First-principles data

Y4Ni3RuGa (Cm) by HSEsol -> density of states within about 0.4 eV of the Fermi energy 0.544 states/eV per atom
InSbSnS (R3m), Mg substituting for In, 1 in 8 by r2SCAN+SOC (remark: doubtful: it includes the strain energy of another functional's geometry) -> ΔE_sub -0.40 eV